Computed values

Tl2MnNp2S6 in C2/m by r2SCAN+rVV10 → energy of formation -1.30 eV per atom
orthorhombic Bi2Ge2Zr5 in Cmce, orthorhombic by DFT-r2SCAN → energy of formation -0.72 eV per atom
monoclinic Ag6Au2Zn in C2/m, monoclinic by DFT-r2SCAN → energy of formation -0.04 eV per atom
monoclinic Ba2GeHLi in P21/m, monoclinic by r2SCAN+rVV10 → energy of formation -0.56 eV per atom
monoclinic I2S2Sn3 in C2/m, monoclinic by r2SCAN+rVV10 → energy of formation -0.47 eV per atom
rhombohedral ordered Mg0.5Hg0.5F3 in R-3, rhombohedral by DFT-r2SCAN → energy of formation -2.00 eV per atom
tetragonal Ca2RhRuSi2 in P-4m2, tetragonal by DFT-r2SCAN → energy of formation -0.83 eV per atom
monoclinic BiNaO3Pb in P21/m, monoclinic by r2SCAN+rVV10 → energy of formation -1.39 eV per atom
orthorhombic Al5Cu5Sr2 in Pmmm, orthorhombic by DFT-r2SCAN → energy of formation -0.28 eV per atom
monoclinic MoS3Ti in P21/m, monoclinic by DFT-r2SCAN → energy of formation -1.23 eV per atom
monoclinic Cu4NaO12Te2Tl3 in C2/m, monoclinic by r2SCAN+U → energy of formation -1.08 eV per atom
tetragonal BaGaInPd2 in P4/nmm, tetragonal by DFT-r2SCAN → energy of formation -0.67 eV per atom